Relaxed structures from a DFT study of these cases:
- C on O's site with added H near the interface of amorphous Al2O3 on amorphous InGaZnO4
- C on O's site near the interface of amorphous Al2O3 on amorphous InGaZnO4

They can include metastable forms and reference structures, such as a clean host or a free molecule. Learned potentials proposed many of the starting structures, and made any amorphous part.

A periodic cell (Al52CGa20HIn20O157Zn20, charge +7), relaxed in r2SCAN:
271
Lattice="11 0 0 0 11 0 0 0 25.6374" pbc="T T T"
In 2.432 3.534 0.168
O 7.385 9.165 0.337
O 0.476 10.067 0.268
In 9.351 9.722 0.504
Zn 3.392 0.491 0.763
Zn 6.18 10.524 0.782
O 5.677 7.025 0.921
Ga 5.402 4.868 1.023
O 5.585 2.929 1.113
In 10.687 6.304 1.099
In 3.397 7.27 1.073
O 3.547 5.13 1.163
O 1.274 7.696 1.233
Zn 10.746 3.15 1.346
O 9.168 4.215 1.265
O 10.834 1.264 1.559
O 3.335 9.78 1.656
O 2.79 2.081 1.766
H 1.757 5.083 1.915
O 8.719 6.691 1.949
Zn 1.437 9.531 1.946
O 0.933 4.866 2.413
O 5.853 0.13 2.562
Ga 5.998 2.005 2.628
O 9.037 10.256 2.567
O 6.246 5.079 2.748
Zn 8.095 4.147 2.965
In 6.122 7.212 3.004
O 7.739 2.2 3.138
O 4.027 7.485 3.069
Ga 10.361 0.514 3.155
C 8.967 6.99 3.156
O 10.186 7.296 3.47
Ga 2.982 1.909 3.585
In 4.22 9.715 3.553
O 0.52 9.994 3.561
O 4.768 2.454 3.949
O 8.029 7.036 4.027
In 7.43 10.554 4.009
Ga 1.582 4.631 4.11
Zn 5.084 4.465 4.242
O 6.047 8.964 4.257
O 3.032 0.238 4.402
Ga 10.219 8.937 4.413
O 1.774 2.882 4.551
O 9.08 4.426 4.639
O 3.313 5.095 4.731
O 10.076 1.203 4.793
Zn 3.462 6.936 4.9
Zn 8.394 2.326 5.026
Zn 1.708 9.764 5.187
O 8.747 9.523 5.26
O 6.467 3.838 5.435
O 3.384 8.721 5.39
O 6.867 0.863 5.594
O 0.841 5.229 5.67
Ga 5.648 2.267 5.896
In 7.788 5.556 5.897
O 0.184 8.578 5.934
Zn 10.408 3.929 6.047
O 5.743 6.532 5.985
Zn 3.209 0.495 6.473
O 3.906 2.262 6.566
In 2.52 3.892 6.585
In 5.27 8.497 6.583
Zn 0.324 6.756 6.738
O 9.149 2.615 6.846
O 1.381 10.805 6.859
In 10.65 1.094 7.005
O 9.361 6.631 7.099
O 4.79 10.52 7.098
In 9.129 8.806 7.224
O 0.755 3.067 7.324
O 1.876 7.463 7.646
In 6.854 0.035 7.681
O 7.099 8.838 7.714
O 7.417 4.857 7.83
Zn 5.549 5.561 7.762
O 6.161 2.112 7.907
O 3.989 4.452 7.939
Ga 1.26 9.191 7.952
O 8.956 10.96 8.014
In 7.985 2.981 8.52
Ga 4.451 2.725 8.582
O 4.567 8.35 8.676
O 10.587 8.939 8.744
Zn 8.707 5.814 8.94
Ga 4.199 10.25 8.951
O 3.673 1.146 9.166
O 0.154 1.186 9.203
Zn 2.92 7.263 9.184
O 2.39 9.79 9.282
In 0.356 3.308 9.449
O 9.438 4.035 9.628
O 5.972 6.181 9.558
O 5.984 10.511 9.676
In 6.46 8.247 9.791
Zn 1.902 0.551 9.902
O 2.145 3.875 10.089
In 9.618 0.116 10.166
O 8.45 7.255 10.199
O 8.003 1.677 10.258
O 0.471 6.552 10.339
Ga 10.279 7.865 10.289
O 4.865 3.37 10.383
Zn 6.195 1.173 10.719
Ga 4.925 5.231 10.715
O 3.394 6.422 10.787
Ga 3.222 2.852 11.315
O 9.907 9.378 11.291
O 2.2 1.367 11.602
In 9.087 2.91 11.729
In 1.488 5.339 11.688
O 5.916 8.579 11.944
O 3.397 9.355 11.902
O 10.137 1.013 12.049
Zn 7.674 6.395 12.005
O 0.014 3.609 12.117
Ga 4.27 7.578 12.061
O 5.13 1.279 12.268
O 5.54 6.015 12.294
O 8.123 4.607 12.4
O 3.083 4.165 12.562
Zn 4.838 10.39 12.596
Ga 0.841 1.203 12.821
Ga 9.802 9.014 13.087
O 8.297 7.859 13.22
Ga 2.2 9.067 13.283
O 0.49 8.207 13.356
O 3.196 7.294 13.506
O 7.868 2.111 13.587
Zn 4.42 4.938 13.622
O 0.633 5.516 13.617
Ga 5.984 2.002 13.717
Ga 6.667 8.487 13.792
O 1.373 10.71 13.785
O 5.937 3.787 14.045
Al 10.996 3.93 13.992
Al 7.722 4.139 14.059
O 6.178 10.238 14.105
O 0.59 2.257 14.303
O 9.493 10.087 14.535
Al 0.585 6.928 14.595
O 9.363 3.769 14.817
In 9.28 1.179 14.921
O 7.425 5.638 15.048
O 2.998 9.242 15.07
O 5.706 7.659 15.248
Al 3.545 7.521 15.337
O 5.306 1.487 15.383
O 4.088 5.719 15.419
O 10.141 7.274 15.521
Al 1.796 10.446 15.537
O 1.891 6.762 15.722
Al 6.126 10.96 15.725
O 2.983 3.389 15.756
O 0.59 4.21 15.946
Al 5.796 5.774 15.886
Al 1.319 2.479 16.048
Al 8.606 6.546 16.049
Al 9.779 9.023 15.966
Al 2.343 5.035 16.06
O 7.779 0.351 16.256
O 2.153 0.958 16.269
O 8.157 8.32 16.336
Al 4.545 2.814 16.381
O 0.381 9.688 16.381
O 10.474 1.904 16.596
Al 9.814 3.653 16.675
O 5.707 4.149 16.797
Al 6.497 8.278 16.945
O 5.479 9.786 16.857
O 8.07 2.857 17.233
O 8.939 5.203 17.181
O 3.872 7.68 17.275
O 6.661 6.441 17.395
Al 7.274 4.369 17.605
Al 7.857 1.216 17.799
O 2.321 5.233 17.832
O 2.652 10.16 17.782
O 4.209 1.944 17.866
Al 4.111 9.312 17.857
O 1.492 2.572 18.046
Al 2.559 1.033 18.111
Al 0.903 9.58 18.098
Al 2.67 6.873 18.323
O 10.336 3.616 18.537
Al 10.831 1.809 18.618
O 1.27 7.898 18.574
O 6.432 0.601 18.675
O 6.751 8.538 18.738
O 10.144 9.115 18.657
O 9.239 0.88 18.835
Al 1.179 4.249 18.79
O 0.783 0.215 18.865
Al 7.215 6.829 19.149
O 7.447 4.716 19.344
O 8.961 6.793 19.341
Al 5.002 1.544 19.399
Al 9.421 5.013 19.373
Al 10.657 7.487 19.401
O 0.201 5.671 19.563
O 4.544 9.343 19.663
Al 6.346 10.033 19.726
Al 9.411 10.338 19.682
O 3.321 0.888 19.866
O 3.522 6.715 19.876
O 2.163 4.085 20.306
O 5.838 2.833 20.428
O 5.994 6.422 20.39
O 0.425 1.962 20.479
O 7.916 10.126 20.544
Al 0.882 0.235 20.739
Al 6.107 4.653 20.729
Al 4.828 7.767 20.74
O 5.537 0.322 20.919
O 2.008 9.8 20.92
Al 3.701 10.476 20.918
Al 2.993 5.476 21.013
O 9.552 4.685 21.134
O 10.972 7.656 21.133
O 10.343 10.45 21.134
Al 1.397 2.991 21.456
Al 0.073 5.8 21.633
Al 6.458 1.664 21.663
O 6.109 8.705 21.663
O 4.423 4.67 21.765
Al 1.625 8.169 21.785
O 1.82 6.325 21.985
O 3.58 8.152 22.039
Al 7.574 9.472 22.13
O 8.147 2.056 22.219
Al 8.643 3.798 22.281
O 7.061 4.654 22.309
O 2.748 2.344 22.44
O 0.63 4.082 22.54
O 0.875 0.47 22.665
Al 4.173 3.278 22.824
Al 10.601 10.136 22.844
O 3.797 10.813 22.775
O 9.054 9.01 23.013
O 5.56 2.174 23.114
O 7.045 10.892 23.203
Al 2.435 0.807 23.282
O 10.318 6.068 23.315
O 0.789 8.865 23.346
Al 6.586 5.647 23.675
Al 4.088 7.934 23.673
Al 5.296 10.706 23.695
Al 8.285 1.105 23.756
Al 9.376 7.431 23.769
O 9.239 3.798 23.976
O 5.21 6.633 24.005
Al 10.945 4.443 24.077
O 7.709 6.946 24.213
O 9.787 0.29 24.371
O 5.266 9.092 24.426
O 4.089 3.4 24.599
O 2.772 7.961 24.836
O 2.158 0.853 24.991
Al 5.623 2.399 24.999
O 7.485 1.954 25.099
O 6.582 4.549 25.121
Al 6.411 7.86 25.119
Al 1.042 8.455 25.062
O 5.103 0.643 25.248
O 0.45 2.745 25.161
O 10.186 7.879 25.325
Al 0.399 0.901 25.418
O 0.836 5.168 25.446
Ga 8.184 3.642 25.466

A periodic cell (Al52CGa20HIn20O157Zn20, charge +7), relaxed in r2SCAN:
271
Lattice="11 0 0 0 11 0 0 0 25.6374" pbc="T T T"
In 2.418 3.706 0.319
O 0.455 10.043 0.308
O 7.416 9.153 0.365
In 9.393 9.622 0.538
Zn 3.374 0.513 0.743
Zn 6.137 10.492 0.702
O 5.764 6.997 0.842
Ga 5.502 4.906 0.954
O 5.637 2.962 1.078
In 3.426 7.25 1.096
O 3.691 5.169 1.19
In 10.881 6.204 1.157
O 9.085 4.074 1.255
O 1.334 7.706 1.277
Zn 10.775 3.148 1.481
O 10.766 1.23 1.576
O 3.38 9.795 1.662
O 2.797 2.084 1.777
O 8.88 6.586 2.025
Zn 1.498 9.546 1.951
O 0.695 4.653 2.368
O 5.8 0.174 2.456
Ga 5.939 2.023 2.572
O 6.323 5.079 2.707
O 9.16 10.075 2.729
Zn 8.114 4.086 2.932
In 6.27 7.25 2.855
O 4.179 7.504 3.045
Ga 10.464 0.489 3.179
O 7.688 2.05 3.198
C 9.071 6.911 3.229
Ga 2.973 1.877 3.59
O 10.241 7.289 3.612
In 4.306 9.692 3.551
O 0.609 9.991 3.598
O 4.759 2.448 3.937
Ga 1.529 4.617 3.945
In 7.442 10.82 3.861
O 6.264 9.032 3.984
Zn 5.053 4.454 4.084
O 8.071 6.939 4.057
Ga 10.128 9.037 4.333
O 3.087 0.207 4.412
O 1.749 2.869 4.529
O 3.285 5.058 4.603
O 9.037 4.318 4.654
O 9.921 0.955 4.837
Zn 3.7 6.869 4.85
H 7.777 8.736 5.016
Zn 8.393 2.341 5.072
Zn 1.735 9.677 5.222
O 8.492 9.358 5.279
O 6.379 3.904 5.405
O 3.43 8.673 5.371
O 6.815 0.86 5.617
O 0.851 5.262 5.577
Ga 5.63 2.302 5.879
In 7.752 5.525 5.874
O 10.989 8.719 5.946
Zn 10.436 3.979 6.045
O 5.624 6.6 6.028
Zn 3.22 0.48 6.448
In 2.529 3.906 6.454
O 3.897 2.25 6.563
Zn 0.325 6.836 6.58
O 1.385 10.814 6.848
O 9.179 2.622 6.854
In 5.031 8.424 6.879
In 10.646 1.087 7.006
O 9.339 6.626 7.069
O 4.707 10.487 7.216
O 0.778 3.088 7.283
In 9.094 8.771 7.333
O 1.811 7.557 7.634
In 6.786 0.017 7.688
O 7.392 4.83 7.8
Zn 5.519 5.524 7.763
O 7.031 8.807 7.774
O 6.15 2.123 7.905
O 3.944 4.448 7.897
Ga 1.222 9.274 7.997
O 8.911 10.933 7.983
In 7.991 2.969 8.521
Ga 4.423 2.739 8.561
O 10.563 9 8.816
Zn 8.631 5.824 8.926
O 4.452 8.376 8.919
Ga 4.139 10.29 9.105
O 0.107 1.219 9.174
O 3.651 1.195 9.238
In 0.367 3.345 9.385
Zn 2.567 7.267 9.37
O 2.303 9.858 9.359
O 6.026 6.194 9.531
O 9.449 4.067 9.602
O 5.973 10.548 9.721
Zn 1.843 0.635 9.923
In 6.444 8.267 9.861
O 2.127 3.89 10.12
In 9.611 0.108 10.17
O 8.514 7.239 10.218
O 8.021 1.69 10.26
Ga 10.311 7.889 10.343
O 4.875 3.401 10.359
O 0.707 6.761 10.404
Zn 6.205 1.22 10.733
Ga 4.958 5.256 10.69
O 3.422 6.393 10.811
Ga 3.252 2.851 11.317
O 9.883 9.391 11.338
O 2.208 1.385 11.628
In 9.116 2.918 11.732
In 1.518 5.319 11.745
O 3.41 9.36 11.907
O 10.173 1.035 12.021
Zn 7.688 6.395 12.048
O 5.924 8.588 11.972
O 0.01 3.664 12.143
Ga 4.276 7.58 12.062
O 5.127 1.302 12.275
O 5.572 6.022 12.281
O 8.136 4.603 12.404
O 3.101 4.134 12.593
Zn 4.839 10.408 12.619
Ga 0.856 1.201 12.846
Ga 9.804 9.023 13.133
O 8.3 7.863 13.244
Ga 2.206 9.063 13.288
O 0.489 8.211 13.385
O 3.203 7.291 13.506
O 7.88 2.103 13.587
Zn 4.447 4.943 13.612
Ga 5.995 2.006 13.729
O 0.645 5.531 13.653
Ga 6.674 8.495 13.822
O 1.381 10.704 13.797
O 5.956 3.792 14.048
Al -0.001 3.943 14.021
Al 7.736 4.142 14.066
O 6.18 10.249 14.116
O 0.598 2.268 14.308
Al 0.585 6.942 14.635
O 9.493 10.091 14.577
O 9.363 3.766 14.833
In 9.268 1.181 14.951
O 7.434 5.644 15.049
O 3.019 9.242 15.064
Al 3.563 7.521 15.341
O 5.703 7.659 15.254
O 5.307 1.49 15.387
O 4.098 5.716 15.412
O 10.141 7.276 15.564
Al 1.816 10.439 15.551
O 1.907 6.77 15.739
Al 6.121 10.963 15.741
O 2.987 3.389 15.76
Al 5.804 5.769 15.889
O 0.593 4.211 15.956
Al 9.78 9.026 16.021
Al 1.326 2.479 16.053
Al 2.355 5.037 16.061
Al 8.596 6.549 16.078
O 7.77 0.349 16.275
O 2.164 0.96 16.265
O 8.146 8.326 16.345
Al 4.543 2.812 16.389
O 0.402 9.676 16.381
O 10.479 1.898 16.597
Al 9.816 3.644 16.689
O 5.71 4.146 16.797
O 5.477 9.783 16.862
Al 6.49 8.275 16.964
O 8.069 2.842 17.247
O 8.937 5.19 17.192
O 3.888 7.675 17.284
O 6.672 6.437 17.392
Al 7.273 4.354 17.613
Al 7.848 1.203 17.824
O 2.339 5.224 17.831
O 2.66 10.154 17.763
O 4.215 1.933 17.868
Al 4.117 9.307 17.872
O 1.497 2.564 18.043
Al 2.564 1.026 18.109
Al 0.918 9.569 18.097
Al 2.679 6.864 18.326
O 10.339 3.602 18.534
Al 10.835 1.798 18.624
O 1.282 7.894 18.581
O 10.143 9.101 18.626
O 6.428 0.576 18.697
O 9.246 0.864 18.834
Al 1.185 4.245 18.783
O 6.737 8.521 18.754
O 0.789 0.201 18.858
Al 7.215 6.812 19.161
O 7.443 4.721 19.343
O 8.963 6.791 19.339
Al 5 1.527 19.404
Al 9.429 5.011 19.358
Al 10.664 7.474 19.399
O 0.206 5.668 19.531
O 4.534 9.337 19.672
Al 9.419 10.319 19.675
Al 6.343 10.006 19.774
O 3.318 0.872 19.861
O 3.526 6.701 19.88
O 2.163 4.074 20.299
O 5.838 2.83 20.406
O 5.993 6.412 20.405
O 0.422 1.944 20.465
O 7.933 10.113 20.547
Al 0.884 0.216 20.736
Al 6.103 4.639 20.728
Al 4.825 7.757 20.744
O 5.532 0.323 20.94
O 2.004 9.773 20.908
Al 3.688 10.465 20.923
Al 2.996 5.459 21.016
O 9.571 4.664 21.109
O 10.973 7.634 21.134
O 10.353 10.414 21.127
Al 1.401 2.967 21.443
Al 0.076 5.771 21.641
O 6.122 8.724 21.626
Al 6.446 1.684 21.659
O 4.42 4.656 21.78
Al 1.624 8.152 21.788
O 1.822 6.309 21.982
O 3.586 8.143 22.046
Al 7.601 9.457 22.135
O 8.141 2.039 22.201
Al 8.669 3.776 22.262
O 7.089 4.639 22.277
O 2.745 2.323 22.43
O 0.632 4.051 22.526
O 0.883 0.46 22.631
O 3.779 10.797 22.772
Al 4.132 3.287 22.866
Al 10.616 10.132 22.851
O 9.076 8.996 23.036
O 5.537 2.188 23.104
O 7.056 10.871 23.2
Al 2.423 0.801 23.293
O 10.317 6.022 23.304
O 0.797 8.849 23.361
Al 6.618 5.648 23.628
Al 8.297 1.083 23.738
Al 4.102 7.941 23.679
Al 5.297 10.721 23.657
Al 9.429 7.406 23.779
O 9.267 3.743 23.951
O 5.252 6.653 23.952
Al 10.982 4.389 24.088
O 7.743 6.944 24.176
O 9.812 0.291 24.356
O 5.301 9.107 24.417
O 4.031 3.371 24.637
O 2.805 7.965 24.859
O 2.102 0.774 24.988
Al 5.598 2.4 24.976
O 6.601 4.526 25.041
O 7.46 1.907 25.065
Al 6.456 7.862 25.059
Al 1.064 8.432 25.079
O 5.07 0.648 25.212
O 0.445 2.773 25.24
O 0.964 5.229 25.326
Al 0.368 0.924 25.432
Ga 8.186 3.578 25.418
O 10.239 7.801 25.357

A periodic cell (Al52CGa20HIn20O157Zn20, charge +7), relaxed in r2SCAN:
271
Lattice="11 0 0 0 11 0 0 0 25.6374" pbc="T T T"
In 2.531 3.836 0.265
O 7.528 9.267 0.338
O 0.566 10.153 0.33
In 9.488 9.778 0.555
Zn 3.421 0.566 0.701
Zn 6.279 10.604 0.717
O 5.916 7.115 1.019
In 3.61 7.409 1.039
O 5.727 3.006 1.09
Ga 5.596 4.992 1.051
In 0.109 6.374 1.137
O 3.787 5.299 1.157
O 1.51 7.86 1.271
O 8.998 3.663 1.445
Zn 10.893 3.242 1.465
O 10.995 1.332 1.602
O 2.956 2.226 1.647
O 3.453 9.838 1.553
Zn 1.566 9.673 2.04
O 9.142 6.367 2.113
O 0.746 4.761 2.338
H 8.328 2.344 2.449
O 5.95 0.17 2.518
Ga 5.953 2.04 2.578
O 9.183 10.409 2.606
O 6.375 5.107 2.816
Zn 8.287 4.605 2.956
C 9.285 7.159 3.118
O 4.178 7.61 3.051
Ga 10.532 0.626 3.203
O 7.734 2.055 3.181
In 6.253 7.207 3.227
O 10.443 7.699 3.279
Ga 3.075 2.01 3.446
In 4.386 9.768 3.435
O 0.723 10.2 3.724
O 4.83 2.582 3.933
Ga 1.595 4.658 3.892
O 8.336 7.405 3.917
In 7.582 10.627 3.988
O 3.255 0.337 4.097
O 6.191 9.081 4.308
O 1.835 2.91 4.4
Zn 5.222 4.641 4.432
O 3.285 5.197 4.607
Ga 10.495 9.093 4.567
O 10.164 1.566 4.724
O 8.982 4.409 4.72
Zn 3.231 7.052 4.687
Zn 8.13 2.56 5.15
O 3.353 8.775 5.304
Zn 2.214 10.409 5.335
O 5.971 6.476 5.41
O 9.108 9.99 5.418
O 6.88 0.887 5.55
O 0.774 4.994 5.546
Zn 10.612 3.378 5.636
O 6.427 3.673 5.651
Ga 5.44 2.072 5.805
In 7.773 5.44 6.095
O 0.005 8.3 6.108
In 5.311 8.376 6.315
In 2.574 3.866 6.362
O 3.793 2.128 6.588
Zn 0.228 6.414 6.703
In 10.142 0.685 6.783
O 1.061 10.643 6.81
O 9.147 2.551 6.91
O 4.841 10.419 6.867
O 0.988 2.769 7.201
O 9.319 6.438 7.233
In 9.08 8.601 7.222
O 1.751 7.174 7.638
O 7.056 8.624 7.556
In 6.748 10.89 7.589
Ga 1.1 8.914 7.782
Zn 1.861 1.051 7.939
O 3.898 4.407 7.863
O 6.088 1.932 8.007
O 7.348 4.83 8.055
Zn 5.511 5.277 8.149
O 8.742 10.771 8.112
Ga 4.359 2.585 8.449
O 4.543 8.134 8.354
In 7.879 2.855 8.545
Ga 4.111 10.088 8.54
O 10.502 8.864 8.777
O 0.035 1.045 8.952
Zn 3.007 7.087 9.017
O 2.364 9.597 9.041
O 3.434 1.008 9.06
In 0.219 3.126 9.146
Zn 8.905 5.676 9.134
O 5.766 10.312 9.562
O 9.376 3.826 9.671
In 6.309 8.137 9.677
O 5.659 6.107 9.833
O 1.863 3.846 10.026
In 9.624 0.068 10.143
O 4.65 3.246 10.247
O 8.207 7.232 10.173
O 7.947 1.551 10.288
O 10.854 6.264 10.295
Ga 10.04 7.849 10.294
Zn 6.154 0.95 10.618
Zn 2.429 10.733 10.607
O 3.112 6.476 10.802
Ga 4.558 5.07 10.949
Ga 3.004 2.788 11.103
O 9.802 9.344 11.316
O 2.089 1.309 11.58
In 1.208 5.266 11.562
In 9.032 2.857 11.732
O 3.212 9.481 11.88
O 10.114 0.983 12.003
Zn 7.432 6.316 11.959
O 5.73 8.54 11.978
Ga 4.159 7.484 12.064
O 5.175 1.147 12.217
O 10.926 3.578 12.224
O 3.192 4.226 12.252
O 8.033 4.565 12.378
O 5.351 5.964 12.417
Zn 4.84 10.299 12.63
Ga 0.75 1.209 12.849
Ga 9.693 8.946 13.105
O 8.184 7.796 13.186
O 0.422 8.184 13.315
Ga 2.114 9.082 13.352
O 3.119 7.41 13.531
O 7.868 2.08 13.618
O 0.722 5.476 13.609
Ga 5.98 1.911 13.676
Zn 4.291 4.758 13.728
Ga 6.582 8.424 13.81
O 1.305 10.724 13.83
O 5.883 3.696 14.01
Al 10.956 3.935 14.039
Al 7.664 4.112 14.053
O 6.169 10.194 14.135
O 0.562 2.256 14.336
O 9.448 10.051 14.541
Al 0.575 6.909 14.557
O 9.316 3.807 14.833
In 9.252 1.147 14.967
O 7.344 5.624 15.026
O 2.981 9.289 15.1
O 5.646 7.651 15.284
O 5.281 1.451 15.367
O 4.029 5.731 15.408
Al 3.512 7.555 15.365
O 10.105 7.253 15.451
Al 1.771 10.469 15.587
O 2.973 3.411 15.713
O 1.849 6.792 15.726
Al 6.112 10.94 15.746
O 0.564 4.226 15.942
Al 5.741 5.79 15.904
Al 8.574 6.518 15.989
Al 9.76 8.992 15.969
Al 1.29 2.495 16.067
Al 2.304 5.058 16.065
O 7.761 0.34 16.288
O 2.142 0.988 16.284
O 8.138 8.281 16.334
Al 4.53 2.795 16.365
O 0.349 9.684 16.396
O 10.446 1.921 16.607
Al 9.762 3.662 16.691
O 5.676 4.148 16.776
O 5.471 9.772 16.878
Al 6.488 8.267 16.981
O 8.891 5.214 17.154
O 8.034 2.862 17.252
O 3.839 7.691 17.282
O 6.606 6.431 17.418
Al 7.239 4.385 17.613
Al 7.839 1.22 17.829
O 2.302 5.247 17.829
O 2.633 10.17 17.769
O 4.203 1.949 17.869
Al 4.094 9.321 17.874
O 1.479 2.599 18.04
Al 2.548 1.048 18.124
Al 0.887 9.584 18.116
Al 2.657 6.879 18.343
O 10.315 3.642 18.537
Al 10.822 1.835 18.637
O 1.261 7.906 18.589
O 6.421 0.592 18.693
O 10.143 9.127 18.686
O 9.238 0.902 18.847
Al 1.172 4.269 18.809
O 6.761 8.533 18.761
O 0.783 0.235 18.86
Al 7.223 6.82 19.165
O 8.97 6.799 19.348
Al 5.003 1.548 19.413
O 7.451 4.735 19.352
Al 9.42 5.025 19.41
Al 10.658 7.498 19.436
O 0.207 5.681 19.585
O 4.543 9.352 19.664
Al 9.429 10.366 19.701
Al 6.355 10.018 19.778
O 3.314 0.891 19.872
O 3.537 6.722 19.873
O 2.183 4.102 20.302
O 5.859 2.844 20.429
O 6.008 6.429 20.413
O 0.441 1.99 20.459
O 7.941 10.155 20.559
Al 0.913 0.256 20.735
Al 4.847 7.775 20.73
Al 6.12 4.664 20.764
O 5.535 0.339 20.93
O 2.024 9.795 20.914
Al 3.712 10.478 20.931
Al 3.012 5.489 21.02
O 10.37 10.48 21.145
O 9.556 4.716 21.16
O 10.988 7.67 21.165
Al 1.419 3.003 21.455
O 6.152 8.742 21.612
Al 6.486 1.676 21.666
Al 0.092 5.812 21.67
O 4.445 4.693 21.768
Al 1.65 8.184 21.812
O 1.846 6.344 21.991
O 3.634 8.163 22.043
Al 7.63 9.474 22.143
O 8.177 2.091 22.219
Al 8.672 3.829 22.324
O 7.087 4.686 22.341
O 2.789 2.378 22.422
O 0.636 4.091 22.527
O 0.929 0.52 22.613
Al 4.195 3.317 22.845
O 3.819 10.819 22.784
Al 10.653 10.195 22.862
O 9.118 9.052 23.049
O 5.57 2.187 23.105
O 7.087 10.921 23.164
Al 2.473 0.851 23.269
O 10.359 6.081 23.347
O 0.842 8.923 23.372
Al 8.337 1.108 23.733
Al 6.69 5.713 23.712
Al 4.205 7.988 23.665
Al 5.341 10.763 23.676
Al 9.497 7.483 23.833
O 9.285 3.821 24.014
Al 0.024 4.44 24.106
O 5.306 6.686 24.063
O 7.81 7.019 24.234
O 9.866 0.353 24.368
O 5.397 9.145 24.418
O 4.127 3.445 24.611
O 2.888 8.058 24.812
O 2.166 0.881 24.955
Al 5.635 2.433 24.987
O 7.482 1.917 25.053
O 6.711 4.628 25.148
Al 1.18 8.582 25.096
O 5.13 0.686 25.232
O 0.487 2.87 25.216
Al 6.548 7.933 25.168
O 1.059 5.303 25.296
O 10.332 7.914 25.398
Al 0.46 1.026 25.455
Ga 8.213 3.568 25.473
